Within r2SCAN meta-GGA, Y substituting for Th in ThWB4 (Cmmm) (1 in 4) is found to have a substitution energy E_sub of -0.32 eV.
Sb substituting for Sn in TiSnS4 (Imma) (1 in 6) was studied in PET-OMAD-S+D3(BJ) (machine-learned potential), where its substitution energy E_sub equals 0.49 eV.